* wurtzite GaN (space group P63mc), Li on Ga's site next to a vacancy of N, charge 0, spin 1/2, about Cs symmetry, nucleus: N with 4 Ga at 1.91 to 1.98 Å, 1.91 Å from the atom with the most spin, mean of 2 alike: DD-PBE0 on HSE06 geometries (remark: this charge is never the stable one) isotropic ¹⁴N hyperfine coupling a 7.23 MHz, axial ¹⁴N hyperfine coupling b (A∥ = a + 2b) 2.06 MHz, quadrupole coupling eQVzz/h of ¹⁴N 0.53 MHz, net spin on the atom (in its Voronoi cell) 0.041 electrons
* wurtzite aluminium nitride, Zn–Mg complex (Zn_Al–Mg_Al), charge +1, spin 3/2, about C1 symmetry, nucleus: N with 3 Al at 1.89 to 1.92 Å and 1 Zn at 2.07 Å, 6.12 Å from the atom with the most spin: HSE06 (remark: the ground state is unsure) isotropic ¹⁴N hyperfine coupling a 4.87 MHz, axial ¹⁴N hyperfine coupling b (A∥ = a + 2b) 8.04 MHz, quadrupole coupling eQVzz/h of ¹⁴N 4.69 MHz, field-gradient asymmetry η 0.07, net spin on the atom (in its Voronoi cell) 0.510 electrons, net s spin on the atom (in its PAW sphere) 0.012 electrons
* c-boron nitride, B-site Ni (Ni_B), charge +1, spin 1, about Cs symmetry, nucleus: N with 3 B at 1.55 to 1.56 Å and 1 Ni at 1.77 Å, 1.77 Å from the atom with the most spin: r2SCAN on HSE06 geometries (remark: in a test radical the isotropic part was over 25% off the all-electron value) isotropic ¹⁴N hyperfine coupling a 1.87 MHz, axial ¹⁴N hyperfine coupling b (A∥ = a + 2b) -1.17 MHz
* beta-trisilicon tetranitride, Ge–Ge complex (Ge_Si–Ge_Si), charge -1, spin 1/2, about C1 symmetry, nucleus: N with 2 Si at 1.65 to 1.68 Å and 1 Ge at 1.91 Å, 1.91 Å from the atom with the most spin: HSE06 (remark: this charge is never the stable one) isotropic ¹⁴N hyperfine coupling a 86.6 MHz, axial ¹⁴N hyperfine coupling b (A∥ = a + 2b) 7.03 MHz, quadrupole coupling eQVzz/h of ¹⁴N -1.88 MHz, field-gradient asymmetry η 0.20, net spin on the atom (in its Voronoi cell) 0.162 electrons, net s spin on the atom (in its PAW sphere) 0.028 electrons
* magnesium monoxide (space group Fm-3m), vacancy–N complex (V_Mg–N_O), charge +1, spin 1, about Cs symmetry, nucleus: N with 1 O at 1.30 Å and 1 Mg at 2.17 Å, part of the defect and with the most spin: PBEsol on HSE06 geometries isotropic ¹⁴N hyperfine coupling a 30.2 MHz, axial ¹⁴N hyperfine coupling b (A∥ = a + 2b) -18.1 MHz, quadrupole coupling eQVzz/h of ¹⁴N 2.82 MHz, net spin on the atom (in its Voronoi cell) 1.283 electrons
* baddeleyite-type hafnium dioxide, N–Sn complex (N_i–Sn_Hf), charge 0, spin 1/2, about C1 symmetry, nucleus: N with 1 O at 1.32 Å, 1 Sn at 2.09 Å and 2 Hf at 2.25 to 2.41 Å, part of the defect and with the most spin: HSE06 isotropic ¹⁴N hyperfine coupling a 18.6 MHz, axial ¹⁴N hyperfine coupling b (A∥ = a + 2b) 28.9 MHz, net spin on the atom (in its Voronoi cell) 0.539 electrons, net s spin on the atom (in its PAW sphere) 0.013 electrons, net p spin on the atom (in its PAW sphere) 0.360 electrons
* ordered Hf0.5Zr0.5O2 (space group Pc), Y–N complex (Y_Zr–N_O), polar orthorhombic phase, Hf and Zr in alternate (001) planes, charge +1, spin 1/2, on the O site with 2 Hf and 1 Zr at a mean 2.11 Å, about C1 symmetry, nucleus: N with 1 O at 1.36 Å, 2 Hf at 2.16 to 2.23 Å and 1 Y at 2.62 Å, part of the defect and with the most spin: DD-PBE0 on HSE06 geometries isotropic ¹⁴N hyperfine coupling a 19.5 MHz, axial ¹⁴N hyperfine coupling b (A∥ = a + 2b) 34.4 MHz, quadrupole coupling eQVzz/h of ¹⁴N -6.83 MHz, net spin on the atom (in its Voronoi cell) 0.663 electrons
* monoclinic zirconium oxide (space group P2_1/c), N–Mg complex (N_O–Mg_Zr), charge 0, spin 1/2, on the O site with 3 Zr at a mean 2.09 Å, about C1 symmetry, nucleus: N with 1 O at 1.37 Å, 2 Zr at 2.24 to 2.26 Å and 1 Mg at 2.39 Å, part of the defect and with the most spin: PBEsol on HSE06 geometries isotropic ¹⁴N hyperfine coupling a 18.5 MHz, axial ¹⁴N hyperfine coupling b (A∥ = a + 2b) 31.7 MHz, quadrupole coupling eQVzz/h of ¹⁴N -6.01 MHz, net spin on the atom (in its Voronoi cell) 0.629 electrons
* cubic indium sesquioxide, Sn–N complex (Sn_In–N_O), charge +1, spin 1/2, on the In site with 6 O at a mean 2.18 Å, about C1 symmetry, nucleus: N with 1 Sn at 2.12 Å and 3 In at 2.17 to 2.51 Å, part of the defect and with the most spin: PBEsol on HSE06 geometries isotropic ¹⁴N hyperfine coupling a 19.9 MHz, axial ¹⁴N hyperfine coupling b (A∥ = a + 2b) 31.2 MHz, quadrupole coupling eQVzz/h of ¹⁴N 4.09 MHz, net spin on the atom (in its Voronoi cell) 0.710 electrons
* 4H-carborundum, N–Cl complex (N_C–Cl_C), 4H polytype, charge +1, spin 1/2, on the hexagonal site of C and the hexagonal site of C, about C1 symmetry, nucleus: N with 3 Si at 1.75 to 1.78 Å, part of the defect, 5.06 Å from the atom with the most spin: DD-PBE0 on HSE06 geometries isotropic ¹⁴N hyperfine coupling a 0.26 MHz, axial ¹⁴N hyperfine coupling b (A∥ = a + 2b) 0.06 MHz, quadrupole coupling eQVzz/h of ¹⁴N -2.12 MHz, net spin on the atom (in its Voronoi cell) 0.002 electrons